We ran HSE06 ΔSCF on r2SCAN+rVV10 geometries on a Cl atom (in ClMoO2; bonded to Mo) of the adsorbed product of the step S-H* + MoO2Cl2 → S-MoO2Cl* + HCl on zinc-blende ZnS(110), with one H2S for each top Zn, a third of them split into SH and H (surface coverage 0.82 nm⁻²) (remark: its lab check passed, but had no case like this; the surface is metastable, as it has a lower form; the product may have lower forms) and found that its Cl 2p3/2 core ionization energy (relative to the vacuum level of the surface with no adsorbate, calibrated using one experimental peak) is 204.22 eV.
When Ru<sub>Ti</sub> in orthorhombic titanium disilicide [#70] (axes labelled so that c > b > a) is calculated with r2SCAN + defect scattering theory (remark: not checked against measurements), the Tr(Δρ<sub>0</sub>)/(3c) (c → 0) is 23.8 μΩ cm per at.%, the a-axis residual resistivity per atomic percent in the dilute limit is 21.6 μΩ cm per at.%, the residual resistivity increase per at.% of defects along [010], dilute limit is 24.6 μΩ cm per at.% and the dilute-limit defect resistivity per at.% for current along c is 25.2 μΩ cm per at.%.
When a C atom (bonded to 3 H and C) of intact adsorbed BuSH on Ir(111) (clean surface) (surface coverage 0.98 nm⁻²) is calculated with RPBE ΔSCF on r2SCAN+rVV10 geometries (remark: its lab check passed, but had no case like this), the binding energy of the C 1s photoemission line (zero at the Fermi level, calibrated using one measured line) is 284.28 eV.
When the gas-phase ion-pair process e⁻ + NbO<sub>2</sub>(OH) → NbO<sub>2</sub>⁺ + OH⁻ + e⁻ is calculated with B2GP-PLYP-D3(BJ)//ωB97X-D3(BJ) (remark: not checked against measurements), the thermodynamic energy threshold E<sub>thr</sub> at 0 K is 10.88 eV.
When the gas-phase reaction SbH2(NHMe) → SbH + MeNH2 is calculated with ωB97M(2)//PBE0-D3(BJ) (remark: not checked against measurements), the reaction enthalpy at 298 K is 79.1 kJ/mol.
We ran rev-vdW-DF2 on an ordered monolayer of the thiol C6H6S (R-SH → RS* + ½ H2, R = phenyl) on bare Ag(111) (3.97 molecules per nm², 2 per cell) (remark: this kind of calculation missed its lab check; without the metal adatoms that real thiolates bind; such tilts were far too large) and found that its average inclination of the tails to the substrate normal is 43.5 deg.
We ran DLPNO-CCSD(T)/CBS//B3LYP-D4 plus ωB97M-V/SMD solvation with no outer waters and a literature proton hydration energy on the reaction [NbOCl(OH)2(H2O)2](aq) ⇌ [NbOCl(OH)3(H2O)]⁻(aq) + H⁺(aq) (remark: the same calculation in ωB97M-V/SMD missed its lab check; the method's mean absolute error on like measurements is 4.4 log units) and found that its pK_a at 25 °C is 6.1.
When gaseous GaH3(SMe2) (name: (dimethyl sulfide)trihydridogallium) is calculated with CCSD(T)//ωB97X-D3(BJ) (remark: not checked against measurements), the vertical ionization energy is 9.96 eV.
When bond breaking in a free CdCl molecule to give neutral Cd and Cl atoms is calculated with ωB97M-V//ωB97X-D3(BJ) (remark: not checked against measurements), the energy required to break the bond at T = 0 K is 2.00 eV.
We ran transition-state theory on optB88-vdW//r2SCAN+rVV10 on the reaction Mo(NMe2)4 → Mo(NMe2)3* + NMe2* (Mo(NMe2)4 = tetrakis(dimethylamido)molybdenum) at a full inhibitor layer of acetylacetone (enol) (bound by Hacac → C5H7O2* + ½ H2; 2.7 per nm²), less one molecule per cell, on bare W(110) slab (10 Pa gas pressure, 1.48 nm² cell) (remark: not checked against measurements; from a constrained structure, not a true saddle; its electronic state is in doubt; the top may be a constrained point on the way into the layer; with estimated vibrations) and found that its decadic logarithm of the rate coefficient in s⁻¹ for reaction out of the adsorbed state at 250 °C is -7.9.
When an In atom (bonded to 5 O; 3.42 Å from the defect) at an O vacancy (charge 0; the missing O was bonded to 1 In and 2 Ga; nearest metals In at 1.6 Å, Ga at 1.7 Å, Ga at 2.9 Å, In at 3.1 Å and Zn at 3.4 Å) in amorphous multicomponent oxide with In, Ga and Zn cations in a mole ratio of 1:2:1 is calculated with DFT (r2SCAN) (remark: such values missed their lab check, which had only other elements; a learned potential made the glass; includes a lasting rearrangement of the glass), the indium-115 quadrupolar coupling C_Q is 199 MHz and the asymmetry parameter η of the electric field gradient tensor is 0.24.
We ran HSE06 (relaxed in HSE06) on one F atom replacing one O atom in amorphous In-Ga oxide (In:Ga atomic ratio 2:1) (4-fold O site, pre-defect In–O distances 2.12/2.15/2.24/2.26 Å) (remark: a learned potential made the glass; not checked against measurements; one site in one model) and found that its reaction energy ΔE for V_O (charge 0) + ½F<sub>2</sub> → filled site (charge +1) with E<sub>F</sub> at the conduction band minimum (negative if favourable) is -4.62 eV and its reaction energy ΔE for V_O (charge +2) + ½F<sub>2</sub> → filled site (charge +1) with E<sub>F</sub> at the conduction band minimum (negative if favourable) is -4.55 eV.
We ran DFT-LDA on HfO<sub>2</sub>:Al,Ge (antipolar Pbca, Al = 12.5% of cations, Ge = 6.25% of cations, compensating V_O = 3.12% of O sites) (fully relaxed Hf<sub>26</sub>Al<sub>4</sub>Ge<sub>2</sub>O<sub>62</sub> supercell, one special quasi-random structure) (remark: not checked against measurements; the polar phase is strongly distorted) and found that its ΔE vs. Pca2_1 is -0.2 meV per formula unit.
When interstitial H in amorphous In2O3 (mean over samples) is calculated with hybrid DFT (HSE06) (remark: a learned potential made the glass; not checked against measurements; the RPA puts such levels lower in energy; some of its traps are shallow in r2SCAN, and may ionise in a larger cell), the (+1/-1) charge transition level below the conduction band minimum, between the most stable site of each charge state is -0.98 eV.
We ran transition-state theory on r2SCAN+rVV10 (no better than guessing on published processes) on the initial uptake of dichlorobis(cyclopentadienyl)hafnium after the inhibitor bis(dimethylamino)dimethylsilane (100 Pa; a layer with a one-molecule gap in each cell wherever it stays) on pair of bare Cu(111) and, as its reference, amorphous SiO<sub>2</sub> with 4.1 OH/nm² (under 10 Pa of precursor) (remark: this method missed its lab check on sticking probabilities; first steps on ideal surfaces, not a film's selectivity; one patch of a glass that a learned potential made; the limits are for a further step that takes 1 s or no time; the reference surface relaxed to a lower form; the slab has a lower form; this approach missed its lab check on selectivity; uptake on Cu(111) may be too high; uptake on SiO2 may be too high) and found that its lower limit of log10 of the uptake-rate ratio Cu(111)/SiO<sub>2</sub> at 150 °C is 7.6, its lower limit of log10 of the uptake-rate ratio Cu(111)/SiO<sub>2</sub> at 250 °C is 4.5, its lower limit of log10 of the uptake-rate ratio Cu(111)/SiO<sub>2</sub> at 350 °C is 3.9, its upper bound for the uptake rate on Cu(111) relative to that on SiO<sub>2</sub>, as log10, at 150 °C is 10.7, its upper bound for the uptake rate on Cu(111) relative to that on SiO<sub>2</sub>, as log10, at 250 °C is 9.8 and its upper bound for the uptake rate on Cu(111) relative to that on SiO<sub>2</sub>, as log10, at 350 °C is 8.9.
When a self-trapped hole center in the peroxide configuration (q = +2) in amorphous In-Ga-Zn oxide (3:1:1 cation ratio) (located within a few Å of an O atom contributing to the VBM, whose bonds were originally 1.88 and 1.97 Å to Zn and 2.09 Å to In) is calculated with HISS (remark: a learned potential made the glass; not checked against measurements, and a related check on crystals missed; one site in one model), the charge-state transition level (0/2+) under the CBM is 2.16 eV and the charge-state transition level (0/2+) referenced to the VBM is 1.06 eV.